First-principles data

Calculations on NaNi4O8 (C2/m, No. 12) with DFT-r2SCAN yield a computed least direct gap of 0.48 eV. Calculations on AgCo(SeO3)2 (P2_1/c, No. 14) with r2SCAN+U yield a magnetic moment of 0.20 μB per atom. With r2SCAN+U, we obtain for CoF3 (Cmmm, No. 65) a magnetic moment of 0.00 μB per atom. Calculations on ZrMo2O5 (P-1) with DFT-r2SCAN yield a density of 6.36 g/cm³, an energy above competing phases of 123 meV/atom, a cohesive energy of 6.36 eV/atom and a states at Fermi level of 0.14 per eV per atom. With r2SCAN+rVV10, we obtain for MnRh3Sb4 (C2/m, No. 12) a formation energy of -0.46 eV per atom. With r2SCAN+U, we obtain for LiFe2TcO6 (P1, No. 1) a volume of 10.2 Å³ per atom. Calculations on ScNi4Si3 (P4/mmm, No. 123) with DFT-r2SCAN yield a density of 5.78 g/cm³, an energy above competing phases of 75 meV/atom, a cohesive energy of 5.22 eV/atom and a states at Fermi level of 0.74 per eV per atom. Calculations on BiGaZrO5 (C2) with r2SCAN+rVV10 yield a computed least direct gap of 2.77 eV.